DFT results

GGA-PBEsol run on MoN (P6_3/mmc), neutral hydrogen at an interstitial site (H_i), periodic cell with 32 atoms finished: largest host-atom relaxation distance = 0.079 Å
r²SCAN run on C49 ZrSi2, neutral boron at an interstitial site (B_i), periodic cell with 30 atoms finished: largest host-atom relaxation distance = 0.269 Å
GGA-PBE run on WC-type NbN (P-6m2), neutral boron at an interstitial site (B_i), periodic cell with 36 atoms finished: largest host-atom relaxation distance = 0.083 Å
GGA-PBEsol run on Si2GeSn (P-4m2), neutral lithium at an interstitial site (Li_i), periodic cell with 32 atoms finished: largest host-atom relaxation distance = 0.053 Å
r²SCAN run on CuAl2 (P-3m1), neutral carbon at an interstitial site (C_i), periodic cell with 27 atoms finished: largest host-atom relaxation distance = 0.109 Å
LDA run on ScLi5N2Te (P4/mmm), neutral native scandium interstitial (Sc_i), periodic cell with 36 atoms finished: largest host-atom relaxation distance = 0.782 Å
GGA-PBE run on Al3InP4 (P3m1), neutral native phosphorus interstitial (P_i), periodic cell with 32 atoms finished: largest host-atom relaxation distance = 1.259 Å
GGA-PBE run on CoFeB2 (Pmn2_1), neutral antisite cobalt on the boron sublattice (Co_B) (site 2 of 2), periodic cell with 32 atoms finished: largest host-atom relaxation distance = 0.159 Å
GGA-PBE run on Cr4AlCuS8 (F-43m), neutral carbon at an interstitial site (C_i), periodic cell with 28 atoms finished: largest host-atom relaxation distance = 0.901 Å
GGA-PBE run on GaScCu2O4 (P-3m1), neutral native oxygen interstitial (O_i), periodic cell with 32 atoms finished: largest host-atom relaxation distance = 0.390 Å
GGA-PBEsol run on SnSi3O8 (C2), neutral O vacancy (site 4 of 4), 24-atom cell finished: largest host-atom relaxation distance = 0.458 Å
GGA-PBEsol run on trigonal NbLiO3, neutral native lithium interstitial (Li_i), periodic cell with 40 atoms finished: largest host-atom relaxation distance = 0.432 Å
GGA-PBEsol run on α-Mn2O3 (Ia-3), neutral copper at an interstitial site (Cu_i), periodic cell with 40 atoms finished: largest host-atom relaxation distance = 0.172 Å
LDA run on HfMnO3 (R3c), neutral copper at an interstitial site (Cu_i), periodic cell with 40 atoms finished: largest host-atom relaxation distance = 0.581 Å
GGA-PBE run on PbLiOI (C2/m), neutral native iodine interstitial (I_i), periodic cell with 24 atoms finished: largest host-atom relaxation distance = 1.422 Å
rVV10 run on MnSb2Se4 (P-1), neutral Sb interstitial, 28-atom cell (remark: not the ground state; doubtful: the cell, or its vacuum, may be too small for this result) finished: largest host-atom relaxation distance = 2.184 Å